First-principles data

| crystal | case | functional | remark | result |
|---|---|---|---|---|
| gaseous ClO3F | name: fluorotrioxochlorine | r2SCAN-D4//ωB97X-D3(BJ) | not checked against measurements | first vertical ionization energy 12.73 eV; adiabatic ionization potential 12.60 eV; adiabatic electron affinity (EA_a) 2.81 eV; anion vertical electron detachment energy (VEDE) 4.44 eV |
| gaseous InCl3(NHMe2) | name: trichloro(dimethylamine)indium | r2SCAN-D4//ωB97X-D3(BJ) | not checked against measurements | first vertical ionization energy 10.05 eV; adiabatic IP (cation fragments into a weakly bound complex) 8.95 eV; adiabatic electron affinity (EA_a) 1.49 eV; anion vertical electron detachment energy (VEDE) 2.64 eV |
| gaseous Rh(C2H4)2 | name: bis(ethylene)rhodium | CCSD(T)//ωB97X-D3(BJ) | not checked against measurements | first vertical ionization energy 7.11 eV; vertical electron affinity 1.24 eV; adiabatic electron affinity (EA_a) 1.28 eV; anion vertical electron detachment energy (VEDE) 1.42 eV |
| gaseous In(SiMe3)Cl2 | name: dichloro(trimethylsilyl)indium | r2SCAN-D4//ωB97X-D3(BJ) | not checked against measurements | first vertical ionization energy 9.08 eV; adiabatic ionization potential 8.46 eV; vertical electron affinity 0.56 eV; adiabatic electron affinity (EA_a) 1.60 eV; anion vertical electron detachment energy (VEDE) 2.45 eV |
| gaseous Co(NO) | name: nitrosylcobalt | ωB97M-V//ωB97X-D3(BJ) | a ground state's spin is unsure; spin-contaminated; lacks the spin-orbit correction; a species has a lower electronic state than the one used; not a one-electron transition, so may not be a spectrum's first strong band | first vertical ionization energy 8.02 eV |
| gaseous FeCpCl(CO) | name: carbonylchloro(cyclopentadienyl)iron | r2SCAN-D4//ωB97X-D3(BJ) | not checked against measurements; a ground state's spin is unsure | first vertical ionization energy 7.63 eV; adiabatic ionization potential 7.51 eV; vertical electron affinity 1.55 eV; adiabatic electron affinity (EA_a) 1.69 eV; anion vertical electron detachment energy (VEDE) 2.47 eV |
| gaseous V(SH)4 | name: tetrakis(sulfanyl)vanadium | B2GP-PLYP-D3(BJ)//ωB97X-D3(BJ) | not checked against measurements | first vertical ionization energy 7.61 eV; adiabatic ionization potential 7.37 eV; vertical electron affinity 1.98 eV; adiabatic electron affinity (EA_a) 2.47 eV |
| gaseous AlH2(NEt2) | name: (diethylamido)dihydridoaluminium | r2SCAN-D4//ωB97X-D3(BJ) | this method's mean absolute error is over its lab check's limit | first vertical ionization energy 8.15 eV |